According to r2SCAN0, TiZnAgCuS4 [I-4, No. 82] has a computed direct band gap of 2.978 eV.
According to r2SCAN0, Al2PAs [P-4m2] (-3% biaxial strain in the (110) plane, other dimensions held) has a computed direct band gap of 2.828 eV.
At the DFT-PBEsol level, ScAgSeTe [R-3m] (at 1.5 GPa) shows a computed direct band gap of 1.191 eV.
According to B3LYP, hexagonal-diamond germanium [P63/mmc, No. 194] ([1-100] axis strained uniaxially by -1.5%) has a computed direct band gap of 0.879 eV.
At the rVV10 level, GeSc2Te4 [R-3m, No. 166] (+1.5% (0001) biaxial strain, out-of-plane dimension fixed) shows a computed direct band gap of 1.033 eV.
At the HSE03+SOC level, Lu2GeMoO8 [I-4, No. 82] (at the lattice parameters of La2GeMoO8) shows a computed direct band gap of 3.441 eV.
According to DFT-PBEsol, VLuN2 [P63/mmc, No. 194] (at the lattice parameters of LuNbN2) (remark: doubtful: the gap is so narrow that the bands may be crossed or inverted) has a computed direct band gap of 0.213 eV.
At the DFT-PBEsol level, ordered AlP0.5Sb0.5 [P3m1, No. 156] ([11-20] axis strained uniaxially by -3%) (remark: doubtful: the gap is so narrow that the bands may be crossed or inverted) shows a computed direct band gap of 0.076 eV.
According to DD-RSH-CAM, SnAlCuSe4 [I-4, No. 82] ((001) biaxial strain, ε = +1%) has a computed direct band gap of 2.191 eV.
At the hybrid DFT (HSE06) level, InSc2YN4 [Pmm2, No. 25] shows a computed direct band gap of 1.821 eV.
According to r2SCAN+D3(BJ), ordered MgSn0.5Si0.5N2 [I-42m, No. 121] (uniaxial [100] strain of -4.5%, laterally clamped) has a computed direct band gap of 2.726 eV.
According to hybrid DFT (HSE06), silver gallium sulfide [R3m, No. 160] has a computed direct band gap of 1.845 eV. Experiment gives AgGaS2 (I-42d) a band gap of 2.76 eV (298 K).